Computed values

## hydrolytic cleavage of the Si-Si bond of Si(OH)₃-SiH₃ in liquid water (cluster model for Si), pure water, 4 explicit water molecules added, via the associative pathway
ωB97M-V/C-PCM//B3LYP-D4 results
remark: this method missed its lab check
Gibbs energy of activation at 25 °C taken as the largest increase from the reactants or any preceding minimum: 98.0 kJ mol⁻¹
decadic logarithm of the Eyring–Polanyi rate per bond in s⁻¹ at 25 °C in neat water: -4.4

## LiNbO3-type TaLiO₃, copper-on-lithium substitution
DFT-r2SCAN results
remark: the spin is unsure
no. of unpaired electrons for defect charge +4: 0.0
no. of unpaired electrons for defect charge +3: 1
no. of unpaired electrons for defect charge +2: 2
no. of unpaired electrons for defect charge +1: 1
no. of unpaired electrons for defect charge 0: 0.0
Cu local moment for q = +3 (PAW sphere): 0.46 μB

## model Ru native oxide: disordered RuO₂ overlayer on Ru(0001), 3.8 OH per nm², butylphosphonic acid adsorbed, slab cell with a surface area of 1.57 nm²
optB88-vdW//r2SCAN+rVV10 results
remark: not checked against measurements; a lower, reacted state exists; its electronic state is in doubt; one patch of a glass that a learned potential made
adsorption energy for molecular (undissociated) adsorption, negative if favourable: -2.08 eV

## hydrogenated amorphous silicon carbide (SiC:H) with 42% H (modelled as Si40C44H60), reaction Si-Si + HCl → Si-Cl + H-Si of one molecule with one Si-Si bond, at one 2.49 Å bond picked for a low product, with the attacked Si bonded to 1 H, 2 C and 1 Si, and the leaving Si to 3 C and 1 Si at angles of 98°, 107° and 135° to the bond
rev-vdW-DF2 on r2SCAN+rVV10 geometries results
remark: not checked against measurements; the glass is a bond-switching model
energy of the pre-reaction complex relative to the gas-phase molecule and the bare glass: 0.37 eV

## •Si≡(Ge,O,Si) dangling bond near the interface of the HfO₂/SiO₂/Si₀.₇₅Ge₀.₂₅(001) stack with the Si₀.₇₅Ge₀.₂₅ strained to Si, 0.6 Å into the Si0.75Ge0.25 from interface 1, the upper (001) face of Si0.75Ge0.25 against SiO2, total charge 0, reaction: among the atoms of Si-Cl + H2O, a step that breaks Si-Cl and O-H and forms Si-O, Hf-Cl and O-H
HISS results
remark: one path at one site in one model; a more direct path may be much lower; not checked against measurements
transition-state energy relative to the isolated neutral passivated site and gas-phase H₂O: 2.24 eV

## third transition state in the aqueous cleavage of the Si-Si bond of SiH2(OH)-Si(GeH3)3 (a cluster model of SiGe) by F⁻, 3 further explicit waters, etchant at 1 mol/L, associative path; at this point: H transfer
ωB97M-V/SMD//B3LYP-D4 results
partial charge on the central Si from IAO population analysis: 1.42 e
IAO charge on the leaving Si: -0.21 e

## Si–Ge bond cleavage in Si(GeH₃)₂(OH)-GeH₃ (a cluster model of SiGe) by HF₂⁻ in aqueous solution, microsolvated by 3 extra waters, 1 mol/L etchant, associative route
LC-ωPBE-D3(BJ)/SMD//B3LYP-D4 results
remark: this method missed its lab check; ωB97M-V's barriers for Ge and SiGe are far above those from measured etch rates
Gibbs energy of activation at 25 °C taken as the largest increase from the reactants or any preceding minimum: 84.9 kJ mol⁻¹
common logarithm of the transition-state theory (TST) rate per bond per second in 1 molar etchant at 25 °C: -2.1

## gas-phase reaction Zr(NHtBu)(OMe)3 → Zr(OMe)3 + NHtBu
ωB97M-V//PBE0-D3(BJ) results
remark: not checked against measurements
bond dissociation energy at 298 K (as an enthalpy): 387.9 kJ mol⁻¹
reaction free energy at 298 K and 1 bar: 329 kJ mol⁻¹
reaction free energy at 500 K and 1 bar: 285 kJ mol⁻¹
reaction free energy at 700 K and 1 bar: 241 kJ mol⁻¹

## Si-I, iron at an interstitial site neighboring boron at a substitutional site, most stable geometry for each charge state
DD-r2SCAN results
(+/0) donor level above the valence band: 0.01 eV
dε(+1/0)/dP, referenced to the VBM: -14 meV/GPa
pressure coefficient of E_C − ε(+1/0): -3 meV/GPa

## amorphous multicomponent oxide with In, Ga and Zn cations in a mole ratio of 3:1:1, In atom (bonded to 6 O; 3.40 Å from the defect) at an O vacancy holding one H (charge +1; as H on metal; the missing O was bonded to 2 In, 1 Ga and 1 Zn; nearest metals Ga at 1.9 Å, In at 2.4 Å, In at 2.5 Å, Zn at 2.6 Å and In at 3.4 Å)
LAK on r2SCAN geometries results
remark: such values missed their lab check, which had only other elements; a learned potential made the glass
¹¹⁵In C_Q: -248 MHz

## NiAs2 (Pbca), r2SCAN structure, axes a < b < c
r2SCAN + SOC + Boltzmann transport with a constant mean free path results
remark: the same calculation in r2SCAN missed its lab check
apparent Hall density at T = 295 K based on the magnitude of the average R_H: 1.61 ×10²² cm⁻³
μ_H(295 K) per nm of mean free path: 0.685 cm² V⁻¹ s⁻¹

## amorphous In-Ga-Zn oxide (In:Ga:Zn = 5:1:6), O atom (bonded to 2 In and 1 Ga; 3.64 Å from the defect) at interstitial H (charge +1; as a hydroxyl; nearest metals Zn at 2.2 Å, Zn at 2.5 Å, In at 2.6 Å, In at 2.7 Å and Ga at 2.9 Å)
DFT-r2SCAN results
remark: not checked against measurements; a learned potential made the glass; without the cell's charged background, about 0.2 eV higher per unit of positive charge; with the core hole its sign may differ
O 1s BE shift (initial state only) vs. mean O BE of the defect-free film: -0.28 eV
initial-state O 1s core-level binding energy shift relative to the same atom in the defect-free structure: 0.08 eV

## gas-phase dissociation GeH3(vinyl)⁺ → GeH3⁺ + C2H3
ωB97M-V//ωB97X-D3(BJ) results
remark: not checked against measurements
dissociation energy (T = 0 K): 1.97 eV

## gas-phase reaction SiMeCl3 + H2O → SiMeCl2(OH) + HCl
PBE0-D3(BJ) results
enthalpy change of the reaction at 298 K: -11.4 kJ mol⁻¹
molar reaction entropy Δ_rS_m at 298 K and 1 bar: 5 J/(mol K)

## an isolated pair of neutral Fe and As atoms, lowest electronic state found, head-on collision, by centre-of-mass energy
scalar-relativistic ωB97M-V results
remark: not checked against measurements
apsis of the collision at 1000 eV: 0.550 Å
apsis of the collision at 3000 eV: 0.3867 Å

## SiOCH, modeled as methylated amorphous SiO₂ with 2.8 Si-CH₃ and 1.4 OH per nm², reaction [C4H9O3P]H* + MoCl5 → [C4H9O3P]MoCl4* + HCl at a full inhibitor layer of butylphosphonic acid (bound by BuPO3H2 + OH* → PC4H10O3* + H2O; 0.7 per nm²), 1.45 nm² surface unit cell, gas-phase pressure of 10 Pa
transition-state theory on HSE06-D3(BJ)//r2SCAN+rVV10 results
remark: not checked against measurements; a chelated product may be lower; one patch of a glass that a learned potential made; the slab may have a lower form; with estimated vibrations
log10(r_net / s⁻¹) per site at 250 °C, competing reactions neglected: 3.1
log10(r_net / s⁻¹) per site at 400 °C, competing reactions neglected: 3.4
log10(r_net / s⁻¹) per site at 550 °C, competing reactions neglected: 3.0

## Mg and Ta co-doped wurtzite GaN (4.17% and 2.08% of cation sites, respectively), zero pressure, one Ga₄₅Mg₂TaN₄₈ SQS
r2SCAN+rVV10 results
remark: this method missed its lab check
ion-clamped dielectric constant perpendicular to c: 5.43
out-of-plane optical dielectric constant (parallel to c): 5.61

## β-Si₃N₄ (P6₃/m, hexagonal), silicon vacancy, most stable geometry for each charge state
DD-r2SCAN results
remark: not checked against measurements
relaxation volume for q = -2, E_F at the VBM: -1.2 Å^3
relaxation volume (charge state -2, electron reservoir at the CBM): -5.7 Å^3
change in formation energy per unit tensile biaxial strain in the (001) plane for charge state -2 with the Fermi level at the valence band maximum: 119 meV/%
strain derivative of the defect formation energy for uniaxial stress along [100] (tensile strain positive), charge state -2, E_F at the VBM, minimum over defect orientations: -38 meV/%
maximum strain derivative of the defect formation energy over orientations, uniaxial tension along [100], charge state -2, Fermi level at the VBM: 102 meV/%

## InGaZnO₄ in the amorphous state, O atom (bonded to 2 In and 1 Ga at 1.85 to 2.25 Å), pristine, quenched model 5
DFT-r2SCAN results
remark: such values missed their lab check; a learned potential made the glass
¹⁷O QCC (C_Q): -4.08 MHz
electric-field-gradient (EFG) asymmetry η: 0.55

## 4H-SiC, silicon vacancy neighboring a nitrogen-on-carbon substitution, 4H polytype, charge -2, spin 1/2, on the hexagonal site of C and the quasi-cubic site of Si, about C1 symmetry, nucleus: N with 3 Si at 1.76 to 1.77 Å, part of the defect, 3.49 Å from the atom with the most spin
DFT-HSE06 results
¹⁴N Fermi contact hyperfine constant: 0.09 MHz
¹⁴N anisotropic hyperfine constant b (A∥ = a + 2b): 0.43 MHz
¹⁴N NQCC: -2.75 MHz
EFG asymmetry (V_xx − V_yy)/V_zz: 0.08
Voronoi spin population of the atom: 0.006 electrons
net p-electron spin within the atom's projector augmented-wave sphere: 0.004 electrons

## SiO2 on the polar faces of GaN, Si atom (bonded to 4 O at 1.58 to 1.78 Å; 2.7 Å from the defect's centre; 2.5 Å into the amorphous SiO2 from the interface at the Ga face (0001) of GaN) at a Ga dangling bond (backed by three N) with added H (charge +2; 1.1 Å into the amorphous SiO2 from the interface at the Ga face (0001) of GaN) in a stack
HSE06 ΔSCF results
remark: atoms' shifts narrowly missed their lab check; one small model of the interface; the passivant doesn't stay bonded at the defect; a bond of the stack has broken; the defect has rebonded away from its first site; the frozen core made Si's shifts 12% too large in test molecules
ΔE_B(Si 2p) relative to the same atom in the defect-free system: 1.96 eV

## pre-reaction complex of the gas-phase reaction Si(OCH₃)₃(CH₂CH₂CH₃) + SiH₃OH → Si(OCH₃)₂(OSiH₃)(CH₂CH₂CH₃) + CH₃OH, singlet; second reactant: a molecular model of a lone silanol, in its smallest model; surface modeled: silica
ωB97X-D3(BJ) results
interatomic distance R(Si-O) for the bond cleaved during the reaction: 1.65 Å
Mayer bond order of the Si–O bond broken in the reaction: 1.10
interatomic distance R(H-O) for the bond cleaved during the reaction: 0.97 Å
Mayer bond order of the H–O bond broken in the reaction: 0.91
silicon–oxygen distance for the bond that the reaction forms: 3.66 Å
silicon-oxygen bond order from Mayer analysis for the bond that the reaction forms: 0.00

## C (Fd3̄m, cubic), ruthenium at a substitutional site, most stable geometry for each charge state
DFT-HSE06 results
formation energy relative to the unstrained crystal at -1.5% hydrostatic volume strain, charge +1, Fermi energy at the valence band edge: 543 meV
formation energy relative to the unstrained crystal at +1.5% hydrostatic volume strain, charge +1, Fermi energy at the valence band edge: -528 meV
formation energy shift for q = +1 at E_F = E_V under -2% in-plane biaxial strain on (001), energetically preferred orientation: 1256 meV
ΔE_form (-1% strain, uniaxial stress ∥ [110], q = +1, E_F at VBM, most stable orientation): 319 meV
ΔE_form (+1% strain, uniaxial stress ∥ [110], q = +1, E_F at VBM, most stable orientation): -262 meV

## (NH₂ + H)/AlN(101̄0) at a coverage of one NH₂ on each surface Al and one H on each surface N, reaction N-AlMeCl* + NH2 → N-AlCl(CH2)* + NH3 (hydrogen abstraction by a radical; following N-H* + AlMe2Cl → N-AlMeCl* + CH4; the grafted Al is bonded to one N and one NH2 of the surface), lateral cell size 0.93 nm²
r2SCAN+rVV10 results
remark: not checked against measurements
reaction energy with reactants and products at infinite separation: -0.47 eV
E(adsorbed products before desorption) − E(separated reactants): -0.74 eV
desorption energy of the gaseous byproduct: 0.28 eV